Calculated properties

| compound | symmetry | case | theory | remark | surface energy per unit area [J m-2] |
|---|---|---|---|---|---|
| AgBiP₂S₆(100) slab | P2₁ | - | r²SCAN+rVV10 | - | 0.29 |
| Li₂Ca₁₁Mg₂₁Ge₂O₃₆(101̄0) slab | P3m1 | - | r2SCAN meta-GGA | may be polar | 1.77 |
| NaZr2S3 | P-3m1 | (01-13) surface | r2SCAN meta-GGA | - | 0.53 |
| Ba₄Ti₄Ge₅O₂₂(201̄) slab | C2/m | - | r2SCAN meta-GGA | may be polar | 1.38 |
| Pt₃Ga₂Si₄(011̄1) slab | P3̄m1 | - | r2SCAN meta-GGA | - | 1.01 |
| Ca₆Au₅Sb(013) slab | Immm | - | r2SCAN meta-GGA | - | 0.65 |
| CuBe3AlO5 | P63mc | (11-21) surface | r²SCAN+U | may be polar | 1.73 |
| Cu₂Te₃(111) slab | C2/m | - | rev-vdW-DF2 | - | 0.41 |
| BaPbSe2 | P21/c | (100) surface | r2SCAN meta-GGA | - | 0.29 |
| BiO₂(201̄) slab | C2/c | - | r2SCAN meta-GGA | - | 0.88 |
| Mn₅O₈(001) slab | C2/m | - | r2SCAN meta-GGA | may be polar | 1.12 |
| Bi₂MgTe₄(111) slab | Fd3̄m | - | r²SCAN+rVV10 | - | 0.39 |
| TbGa₃(0001) slab | P6₃/mmc | - | r2SCAN meta-GGA | - | 1.19 |
| ZnGa₂SiP₄(211) slab | I4̄2m | - | r2SCAN meta-GGA | - | 1.04 |
| Rb₃Sc₈S₁₂(011̄2) slab | P3̄m1 | - | r2SCAN meta-GGA | - | 0.51 |
| CoGe2 | Fm-3m | (331) surface, no spin | r2SCAN meta-GGA | - | 1.17 |
| Rh₄GaGeAs₂(101) slab | Pm | - | r²SCAN+rVV10 | - | 1.77 |
| ZrRhSb(013) slab | Pnma | - | r2SCAN meta-GGA | - | 1.45 |
| KSc₂O₂N(011̄2) slab | P3̄m1 | - | r²SCAN+rVV10 | - | 1.01 |
| Ag2CdSnSe3S | Cm | (111) surface | r²SCAN+rVV10 | - | 0.49 |
| Cr₄ZrN₅(0001) slab | R3̄m | - | r2SCAN meta-GGA | - | 2.81 |
| ScHf₃O₆(221) slab | Cmm2 | - | r2SCAN meta-GGA | - | 1.59 |
| ZnTa₃S₆(131̄) slab | P2₁/m | - | DFT (PBEsol) | - | 0.40 |
| Ti4AgGa7Al4 | Pmmm | (114) surface | r2SCAN meta-GGA | - | 1.35 |